Calculations on the reaction Nb(CH3)2* → Nb(CH3)* + CH3* on Si-terminated NbSi2(10-12) with rev-vdW-DF2 yield a transition-state Nb–C bond length for the bond being broken of 3.46 Å, a transition-state imaginary-mode wavenumber with immobile slab atoms, sign dropped of 75 cm-1, a net adsorbate charge at the transition state from Bader analysis of -0.15 e and a zero-point vibrational energy correction to the forward reaction barrier of -0.02 eV.